First-principles data

formula; space group; theory; remark; mixing energy relative to YInSe2 and YInS2 in the R3m structure [meV per atom]
Y3In3Se5S; Cm; LDA; doubtful: it includes the strain energy of another functional's geometry; 0.194